Computed values

compound  space group  method  remark  result
monoclinic lanthanum bismuth oxide LaBiO₄  C2/c  SevenNet-l3i5 (machine-learned potential)  -  shear modulus (Hill average) 45.09 GPa; Young's modulus (Hill average) 118.5 GPa; Poisson's ratio (Hill average) 0.314; longitudinal speed of sound in a polycrystal 4.708 km/s; transverse speed of sound in a polycrystal 2.453 km/s; elastic Debye temperature 329.8 K
Zr3HfCu2  P4/mmm  PET-OMat-S (machine-learned potential)  -  shear modulus (Hill average) 39.36 GPa; Young's modulus (Hill average) 105.0 GPa; elastic constant C11 141.9 GPa; elastic constant C12 75.55 GPa; elastic constant C13 94.50 GPa; elastic constant C33 137.4 GPa
CdAgRhH6  F-43m  PET-OMAD-S (machine-learned potential)  -  shear modulus (Hill average) 16.58 GPa; Young's modulus (Hill average) 46.48 GPa; elastic constant C11 103.1 GPa; elastic constant C12 66.51 GPa; elastic constant C44 15.53 GPa; Poisson's ratio (Hill average) 0.402
orthorhombic BaZnOTe  Cmcm  PET-MAD-S 1.6+D3(BJ) (machine-learned potential)  -  shear modulus (Hill average) 32.04 GPa; Young's modulus (Hill average) 79.26 GPa; Poisson's ratio (Hill average) 0.237; longitudinal speed of sound in a polycrystal 3.845 km/s; transverse speed of sound in a polycrystal 2.258 km/s; elastic Debye temperature 262.5 K
cubic platinum zinc antimonide Pt₆ZnSb  Fm3̄m  PET-OMat-S (machine-learned potential)  -  shear modulus (Hill average) 43.71 GPa; Young's modulus (Hill average) 122.0 GPa; elastic constant C11 223.5 GPa; elastic constant C12 179.1 GPa; elastic constant C44 68.59 GPa; Poisson's ratio (Hill average) 0.395
W4Nb3  R3m  MACE-MPA-0 (machine-learned potential)  -  shear modulus (Hill average) 97.11 GPa; Young's modulus (Hill average) 262.3 GPa; elastic constant C11 418.6 GPa; elastic constant C12 218.4 GPa; elastic constant C13 244.8 GPa; elastic constant C33 378.8 GPa
orthorhombic Cu₂ZnSiS₂Te₂  Fmm2  PBEsol  -  shear modulus (Hill average) 29.12 GPa; Young's modulus (Hill average) 76.72 GPa; Poisson's ratio (Hill average) 0.317; longitudinal speed of sound in a polycrystal 4.569 km/s; transverse speed of sound in a polycrystal 2.364 km/s; elastic Debye temperature 283.3 K
LiCdSeCl  R3m  PET-OMAD-S (machine-learned potential)  -  shear modulus (Hill average) 7.81 GPa; Young's modulus (Hill average) 21.54 GPa; elastic constant C11 51.53 GPa; elastic constant C12 29.09 GPa; elastic constant C13 19.60 GPa; elastic constant C33 36.39 GPa
tetragonal calcium gold antimonide Ca₂AuSb  P4/mmm  PET-OMat-S (machine-learned potential)  -  shear modulus (Hill average) 23.64 GPa; Young's modulus (Hill average) 59.83 GPa; elastic constant C11 75.43 GPa; elastic constant C12 28.12 GPa; elastic constant C13 29.07 GPa; elastic constant C33 60.84 GPa
Cu6MgAl  P-6m2  PET-OMAD-S (machine-learned potential)  -  shear modulus (Hill average) 50.71 GPa; Young's modulus (Hill average) 133.2 GPa; elastic constant C11 187.9 GPa; elastic constant C12 90.28 GPa; elastic constant C13 71.41 GPa; elastic constant C33 226.8 GPa
monoclinic SnGeSi₄  Cm  PET-OMat-S (machine-learned potential)  -  shear modulus (Hill average) 46.67 GPa; Young's modulus (Hill average) 114.8 GPa; Poisson's ratio (Hill average) 0.230; Vickers hardness (empirical estimate) 7.048 GPa; longitudinal speed of sound in a polycrystal 6.042 km/s; transverse speed of sound in a polycrystal 3.580 km/s
orthorhombic hafnium zirconium titanium nitride HfZr₂TiN₄  Cmmm  MACE-MPA-0 (machine-learned potential)  -  shear modulus (Hill average) 131.1 GPa; Young's modulus (Hill average) 336.6 GPa; Poisson's ratio (Hill average) 0.284; longitudinal speed of sound in a polycrystal 7.205 km/s; transverse speed of sound in a polycrystal 3.959 km/s; elastic Debye temperature 581.5 K
Hf2GaAl3  R-3m  PET-MAD-S 1.6 (machine-learned potential)  -  shear modulus (Hill average) 91.51 GPa; Young's modulus (Hill average) 218.5 GPa; elastic constant C11 246.0 GPa; elastic constant C12 61.75 GPa; elastic constant C13 56.49 GPa; elastic constant C33 230.3 GPa
tetragonal titanium niobium vanadium silicide Ti₄NbVSi₄  P4/m  PET-OMat-S (machine-learned potential)  -  shear modulus (Hill average) 101.0 GPa; Young's modulus (Hill average) 249.5 GPa; highest zone-centre vibration of the computed cell 467.9 cm⁻¹; energy of mixing from Ti2NbSi2 and Ti2VSi2 in the P4/mbm structure 5.578 meV/atom; Poisson's ratio (Hill average) 0.235; longitudinal speed of sound in a polycrystal 7.699 km/s
FrCsAgGaF6  F-43m  PBEsol  -  shear modulus (Hill average) 11.51 GPa; Young's modulus (Hill average) 32.06 GPa; highest zone-centre vibration of the computed cell 489.2 cm⁻¹; energy of mixing from Fr2AgGaF6 and Cs2AgGaF6 in the Fm-3m structure 0.684 meV/atom; Poisson's ratio (Hill average) 0.393; longitudinal speed of sound in a polycrystal 3.215 km/s
Mg5TiAl2  C222  EAM (force field)  doubtful: it relaxed to a cell whose proportions differ from the given one's by over 8%  shear modulus (Hill average) 12.89 GPa; Young's modulus (Hill average) 36.10 GPa; highest zone-centre vibration of the computed cell 328.2 cm⁻¹; energy of mixing from Ti3Al and Mg3Al in the I4/mmm structure 55.47 meV/atom; Poisson's ratio (Hill average) 0.400; longitudinal speed of sound in a polycrystal 5.814 km/s
hexagonal Hf₂ZrAl₆ intermetallic  P6/mmm  PET-OMat-S (machine-learned potential)  -  shear modulus (Hill average) 60.01 GPa; Young's modulus (Hill average) 152.1 GPa; elastic constant C11 177.2 GPa; elastic constant C12 67.37 GPa; elastic constant C13 81.27 GPa; elastic constant C33 168.2 GPa
trigonal CoPdAu₂In intermetallic  P3m1  PET-OMat-S (machine-learned potential)  not the ground state  shear modulus (Hill average) 19.58 GPa; Young's modulus (Hill average) 55.35 GPa; elastic constant C11 135.3 GPa; elastic constant C12 102.4 GPa; elastic constant C13 75.65 GPa; elastic constant C33 178.6 GPa
orthorhombic barium copper oxide Ba₃Cu₂O₅  Immm  CHGNet 0.3.0 (machine-learned potential)  -  shear modulus (Hill average) 36.18 GPa; Young's modulus (Hill average) 95.30 GPa; Poisson's ratio (Hill average) 0.317; longitudinal speed of sound in a polycrystal 4.698 km/s; transverse speed of sound in a polycrystal 2.431 km/s; elastic Debye temperature 316.4 K
rhombohedral barium hafnium fluoride BaHfF₆  R3̄m  PBEsol  -  shear modulus (Hill average) 21.47 GPa; Young's modulus (Hill average) 56.83 GPa; elastic constant C11 92.35 GPa; elastic constant C12 46.69 GPa; elastic constant C13 26.69 GPa
orthorhombic Lu₃GeSe₂  Immm  PET-OMAD-S (machine-learned potential)  -  shear modulus (Hill average) 22.48 GPa; Young's modulus (Hill average) 60.82 GPa; Poisson's ratio (Hill average) 0.353; longitudinal speed of sound in a polycrystal 3.262 km/s; transverse speed of sound in a polycrystal 1.555 km/s; elastic Debye temperature 184.5 K
rhombohedral erbium indium sulfide Er₂In₂S  R3̄m  SevenNet-l3i5 (machine-learned potential)  -  shear modulus (Hill average) 10.16 GPa; Young's modulus (Hill average) 28.94 GPa; elastic constant C11 79.71 GPa; elastic constant C12 39.29 GPa; elastic constant C13 54.78 GPa; elastic constant C33 145.3 GPa
tetragonal TiVMo₆ intermetallic  P4/mmm  PET-MAD-S 1.6 (machine-learned potential)  -  shear modulus (Hill average) 80.17 GPa; Young's modulus (Hill average) 209.0 GPa; elastic constant C11 278.5 GPa; elastic constant C12 149.4 GPa; elastic constant C13 105.3 GPa; elastic constant C33 320.3 GPa
trigonal cadmium mercury zinc selenide Cd₄HgZnSe₆  P3m1  Stillinger-Weber (force field)  -  shear modulus (Hill average) 28.18 GPa; Young's modulus (Hill average) 72.29 GPa; elastic constant C11 98.77 GPa; elastic constant C12 38.10 GPa; elastic constant C13 32.58 GPa; elastic constant C33 94.99 GPa
orthorhombic V₆MoW₃ intermetallic  Amm2  PET-MAD-S 1.6 (machine-learned potential)  -  shear modulus (Hill average) 55.92 GPa; Young's modulus (Hill average) 152.3 GPa; Poisson's ratio (Hill average) 0.362; longitudinal speed of sound in a polycrystal 4.856 km/s; transverse speed of sound in a polycrystal 2.257 km/s; elastic Debye temperature 310.9 K
monoclinic barium silver bismuth sulfide BaAgBiS₃  P2₁/m  PET-MAD-S 1.6 (machine-learned potential)  -  shear modulus (Hill average) 21.45 GPa; Young's modulus (Hill average) 55.07 GPa; Poisson's ratio (Hill average) 0.283; longitudinal speed of sound in a polycrystal 3.511 km/s; transverse speed of sound in a polycrystal 1.930 km/s; elastic Debye temperature 215.0 K
tetragonal Cd₂HgS₂Te  I4̄m2  Stillinger-Weber (force field)  -  shear modulus (Hill average) 25.38 GPa; Young's modulus (Hill average) 65.95 GPa; elastic constant C11 85.58 GPa; elastic constant C12 32.92 GPa; elastic constant C13 43.01 GPa; elastic constant C33 83.84 GPa
rhombohedral InSbO₃  R3m  SevenNet-0 (machine-learned potential)  -  shear modulus (Hill average) 18.19 GPa; Young's modulus (Hill average) 49.97 GPa; elastic constant C11 129.6 GPa; elastic constant C12 85.65 GPa; elastic constant C13 30.04 GPa; elastic constant C33 82.23 GPa
BaAlSiN3  P21  PET-MAD-S 1.6 (machine-learned potential)  -  shear modulus (Hill average) 112.2 GPa; Young's modulus (Hill average) 272.9 GPa; Poisson's ratio (Hill average) 0.217; longitudinal speed of sound in a polycrystal 7.800 km/s; transverse speed of sound in a polycrystal 4.691 km/s; elastic Debye temperature 661.5 K
monoclinic Fr₂PI₃Br₂  Cm  PBE0  -  shear modulus (Hill average) 3.69 GPa; Young's modulus (Hill average) 9.33 GPa; highest zone-centre vibration of the computed cell 381.2 cm⁻¹; energy of mixing from Fr2PBr5 and Fr2PI5 in the I4mm structure 3.724 meV/atom; Poisson's ratio (Hill average) 0.265; longitudinal speed of sound in a polycrystal 1.627 km/s
Ca2ScS3  P-3m1  PET-OMat-S (machine-learned potential)  -  shear modulus (Hill average) 46.64 GPa; Young's modulus (Hill average) 114.3 GPa; elastic constant C11 126.0 GPa; elastic constant C12 34.49 GPa; elastic constant C13 44.46 GPa; elastic constant C33 124.2 GPa
tetragonal CsMg₄P₂As  P4/mmm  PET-MAD-S 1.6 (machine-learned potential)  -  shear modulus (Hill average) 20.99 GPa; Young's modulus (Hill average) 51.26 GPa; elastic constant C11 88.68 GPa; elastic constant C12 14.48 GPa; elastic constant C13 9.44 GPa; elastic constant C33 45.95 GPa